{"compound": "V_O with 2 added H near the a-La₂O₃/a-SiO₂ interface", "system": "1.8 Å into the amorphous La2O3 from interface 1", "method": "HISS", "remark": "one site in one model; a metastable level in HSE06; the passivant doesn't stay bonded at the defect; includes a wider rearrangement of the stack; its depth differs with its charge; the same calculation in HSE06 missed its lab check", "E_t − E_v (+3/+2), a-La₂O₃ [eV]": 2.10}
{"compound": "near-interface oxygen vacancy in a-La₂O₃/a-HfO₂", "system": "1.2 Å into the amorphous La2O3 from interface 1, at a site bonded to 1 Hf + 3 La", "method": "TASK", "remark": "one site in one model; the same calculation in HSE06 missed its lab check", "E_t − E_v (+1/0), a-La₂O₃ [eV]": 3.40}